First-principles data

1. gaseous Mo(NH2)4: PBE0-D3(BJ) relative energy of the triplet state (singlet = 0) 24.2 kJ/mol
2. gas-phase dissociative ionization e⁻ + Ge(NMe2)4 → Ge(NMe2)3 + NMe2⁺ + 2 e⁻: r2SCAN-D4//ωB97X-D3(BJ) (remark: not checked against measurements; a ground state's spin is unsure; the ion is taken intact, though it has a lower isomer) thermochemical threshold E<sub>th</sub>(0 K) 11.27 eV
3. amorphous SiO2 with 4.1 OH per nm², reaction Mo(cht)(CO)3 → Mo(cht)(CO)2* + CO (Mo(cht)(CO)3 = tricarbonyl(cycloheptatriene)molybdenum) at a full inhibitor layer of (dimethylamino)trimethylsilane (bound by SiMe3(NMe2) + H* → SiC3H9* + C2H7N; 2.8 per nm²), less one molecule per cell,, 1.45 nm² cell, gas at 10 Pa: transition-state theory on HSE06-D3(BJ)//r2SCAN+rVV10 (remark: not checked against measurements; one patch of a glass that a learned potential made; the slab has a lower form; with estimated vibrations) decadic logarithm of the rate constant for release of the gaseous product from the surface in s⁻¹ at 250 °C 13.0
4. bare, unpassivated NiSi(010) (space group No. 62, Pnma setting, b shortest), C atom (bonded to H, N and C) of intact adsorbed pyridine, coverage 0.89 per nm²: RPBE ΔSCF on r2SCAN+rVV10 geometries (remark: its lab check passed, but had no case like this; the thin slab distorts; the surface is metastable, as it has a lower form) C 1s XPS peak position on a Fermi-referenced binding-energy scale calibrated with one measured line 284.96 eV
5. [Fe(CN)<sub>3</sub>(H<sub>2</sub>O)<sub>3</sub>]⁻ anion in water, octahedral, quintet, ligand bound by 3 C; ligand, in any protonation state: cyanide: ωB97M-V/SMD//B3LYP-D4 with no outer waters (remark: a species may have a lower form) HOMO energy -8.429 eV, LUMO eigenvalue (state may have diffuse character) 0.798 eV, implicit solvation energy -316.4 kJ/mol, dipole moment about the center of mass 15.17 D
6. ZnTe (F-43m, cubic), phosphorus atom occupying a zinc lattice site, with the pure elements as reservoirs: HSE (remark: not checked against measurements) formation energy with the Fermi level at midgap 3.62 eV, thermodynamically stable charge state at E<sub>F</sub> = E<sub>VBM</sub> + E<sub>g</sub>/2 0.00 e, formation energy in the +1 charge state with the Fermi level at the valence band maximum 2.48 eV, formation energy in the 0 charge state with the Fermi level at the valence band maximum 3.62 eV, formation energy in the -1 charge state with the Fermi level at the valence band maximum 5.24 eV, formation energy in the -2 charge state with the Fermi level at the valence band maximum 7.09 eV
7. Al<sub>2</sub>O<sub>3</sub>/GaN(0001), O atom (bonded to 3 Al at 1.73 to 1.84 Å; 1.4 Å from the defect's centre; 3.6 Å into the amorphous Al2O3 from the interface at the Ga face (0001) of GaN) at an O vacancy (charge +2; 2.7 Å into the amorphous Al2O3 from the interface at the Ga face (0001) of GaN) in a stack: HSE (remark: one small model of the interface; the glass has partly ordered; includes a wider rearrangement of the stack; atoms move off their sites) ground-state intrinsic atomic orbital (IAO) charge on the oxygen atom -0.90 e
8. gas-phase reaction Y(OEt)3 + H2O → Y(OH)(OEt)2 + EtOH: r2SCAN-D4//PBE0-D3(BJ) (remark: not checked against measurements; the saddle lies below the separated products; the reactants first form a complex; the barrier from the reactants' complex may be much higher) single-step enthalpy of the transition state relative to separated reactants at 298 K -85.5 kJ/mol
9. Al<sub>2</sub>O<sub>3</sub> on InGaZn<sub>4</sub>O<sub>7</sub> (both amorphous), Zn atom (bonded to 3 O at 1.86 to 1.92 Å; 1.8 Å from the defect's centre; at the interface) at an O vacancy with added 2 H (charge +4; 0.3 Å into the amorphous InGaZn4O7 from the interface) in a stack: HSE06 ΔSCF (remark: atoms' shifts narrowly missed their lab check; one small model of the interface; includes a wider rearrangement of the stack; atoms move off their sites; the passivant doesn't stay bonded at the defect) Zn 2p chemical shift relative to the same atom in the absence of the defect 1.57 eV
10. (413) twinning boundary in β-phase Sn: r²SCAN (remark: r2SCAN puts another bulk phase lower; a lower structure may exist; may depend on the cell's size) d<sub>min</sub>(Sn-Sn) 2.91 Å
11. second intermediate in the aqueous cleavage of the Si-O bond of Si(OSiH3)3-OH (a cluster model of SiO2) by HF with HCl, 3 further explicit waters, etchant at 1 mol/L, its parts already together, associative path; at this point: adduct: ωB97M-V/SMD//B3LYP-D4 WBI(Si–O_leaving) 0.67, charge of the central Si in Knizia's intrinsic atomic orbital scheme 1.92 e, IAO atomic charge on the departing O atom -0.84 e, Wiberg bond order of the new Si–F bond 0.51
12. OsAl (Pm-3m, cubic), chlorine trapped by the aluminum vacancy, Cl next to 4 Al and 3 Os, one Os atom moved from its own site to a site of Al: r²SCAN (remark: not checked against measurements; the lone vacancy reconstructs, with one Os atom moved from its own site to a site of Al) interstitial Cl–vacancy binding energy without zero-point correction (positive = attractive) 4.55 eV, vacancy trapping energy of interstitial chlorine with zero-point correction (positive when trapping is favorable) 4.59 eV
13. amorphous multicomponent oxide with In, Ga and Zn cations in a mole ratio of 2:1:2, O atom (bonded to 1 In and 3 Ga; 3.56 Å from the defect) at interstitial H (charge +1; as a hydroxyl; nearest metals Ga at 2.4 Å, In at 2.4 Å, In at 2.7 Å, Zn at 2.8 Å and Zn at 3.0 Å): r²SCAN (remark: such values missed their lab check; a learned potential made the glass) ¹⁷O quadrupolar coupling constant C_Q 3.05 MHz, quadrupolar asymmetry parameter η<sub>Q</sub> 0.17
14. Ge:Hf<sub>0.5</sub>Zr<sub>0.5</sub>O<sub>2</sub>, monoclinic P21/c, with Ge on 6.25% of cation sites and uncompensated V_O on 1.56% of O sites, stress-free, one quasi-random Hf15Zr15Ge2O63 cell: r2SCAN+rVV10 (remark: not checked against measurements) Hill bulk modulus, B<sub>H</sub> 179 GPa, modulus of rigidity (Hill average) 90 GPa
15. gas-phase dissociation SiCpH3 → SiCpH2 + H: B2GP-PLYP-D3(BJ)//ωB97X-D3(BJ) (remark: not checked against measurements) D_0 3.82 eV
16. Σ51 (551)[1-10] symmetric tilt grain boundary in rock-salt ZrN: r²SCAN radius of the largest interstitial hole, to the nearest nucleus 2.19 Å
17. InGaZnO<sub>4</sub> (amorphous, low density, 5.53 g/cm³), O atom (neighbours Ga at 1.80 Å (which has 4 O), Zn at 1.91 Å (4 O), Zn at 2.01 Å (4 O), Zn at 2.33 Å (4 O); 2.69 Å from the defect) at interstitial H (charge -1; as H on metal; nearest metals Zn at 1.7 Å, Zn at 1.9 Å, Zn at 2.1 Å, Ga at 2.7 Å and Zn at 2.7 Å): HSE06 ΔSCF on r2SCAN geometries (remark: not checked against measurements; a learned potential made the glass; usually not the lowest form at this charge; without the cell's charged background, about 0.2 eV higher per unit of positive charge) O 1s XPS binding energy shift vs. the mean over O atoms in the defect-free film -0.45 eV
18. CsCl-type RhAl(110) with one surface Al vacancy per cell, 100 Å² surface cell: LAK + Boltzmann transport (remark: the same calculation in r2SCAN missed its lab check on pure metals; a wider cell would probably scatter more) non-specularity 1 − p of electron scattering (0 if specular) 0.291, (ρ<sub>film</sub> − ρ<sub>0</sub>)·t/2 for a thick film with two identical surfaces, averaged over current directions 8.51 μΩ cm nm, surface-scattering contribution to the resistivity–thickness product per surface, thick-film limit, current along [001] 9.26 μΩ cm nm, surface-scattering contribution to the resistivity–thickness product per surface, thick-film limit, current along [1-10] 7.93 μΩ cm nm, diffuse surface scattering cross section per defect 19.2 Å², Δ(ρt)/n<sub>d</sub> with n<sub>d</sub> in nm⁻² (clean surface as reference) 5.61 μΩ cm nm
19. bare Si(001)(2×1) in a four-dimer periodic model, reaction SiH3CH3(g) → SiH2CH3* + H* (dissociative adsorption) at the two atoms of one dimer (bare Si and bare Si), 1.18 nm² cell: RPBE//r2SCAN+rVV10 (remark: r2SCAN+rVV10 missed its lab check on barriers) energy barrier measured from the adsorbed state 0.18 eV, E<sub>TS</sub> − E(separated reactants) 0.27 eV, E<sub>a</sub>,rev 1.93 eV, max(E<sub>j</sub> − E<sub>i</sub>) over all states i and later states j of the reaction path 0.27 eV
20. gaseous SiH3SiH, name: silylsilylene: binary-encounter-Bethe (BEB) theory on Hartree-Fock orbitals with an ωB97M-V threshold (remark: not checked against measurements) total electron-impact ionization cross section at the peak 9.05 Å², electron energy E<sub>max</sub> at peak ionization cross section 54 eV
21. star-C4 adsorbed on Al-terminated RuAl(100), star-C4: three bare carbon atoms around a fourth: RPBE//rev-vdW-DF2 (remark: the same calculation in rev-vdW-DF2 missed its lab check; some starts fell apart, so it may be short-lived) formation energy with CH<sub>4</sub>(g) and H<sub>2</sub>(g) as reference states 11.47 eV
22. one adsorbed W atom on the bare (10-10) surface of AlN: transition-state theory on PBEsol with r2SCAN+rVV10's prefactor (remark: the same calculation in r2SCAN+rVV10 missed its lab check on barriers; assumes that the spin changes freely along the path) adatom hop rate per path along the easy diffusion direction at 25 °C 7.6 s⁻¹, adatom hop rate per path along the easy diffusion direction at 100 °C 1700 s⁻¹, adatom hop rate per path along the easy diffusion direction at 250 °C 780000 s⁻¹, adatom hop rate per path along the easy diffusion direction at 400 °C 2.3e+07 s⁻¹
23. isolated slab with 6 metal-atom layers built from bulk ferroelectric Pca21 ZrO<sub>2</sub> in the (001) orientation, polar axis c, with 1 × (F⁻ added on the positive face and H⁺ added on the negative face) per 27 Å² cell: r2SCAN+rVV10 (remark: not checked against measurements) cation interlayer relaxation Δd_1,2 vs. bulk (counted from the P+ surface) -5.4 %, cation interlayer relaxation Δd_2,3 vs. bulk (counted from the P+ surface) -0.9 %, cation interlayer relaxation Δd_3,4 vs. bulk (counted from the P+ surface) -0.6 %, cation interlayer relaxation Δd_4,5 vs. bulk (counted from the P+ surface) 0.4 %, cation interlayer relaxation Δd_5,6 vs. bulk (counted from the P+ surface) -1.3 %
24. ion-pair production in the gas phase (e + MoOCl(NH<sub>2</sub>) → MoCl(NH<sub>2</sub>)⁺ + O⁻ + e): B2GP-PLYP-D3(BJ)//ωB97X-D3(BJ) (remark: not checked against measurements; a ground state's spin is unsure) thermochemical threshold E<sub>th</sub>(0 K) 12.98 eV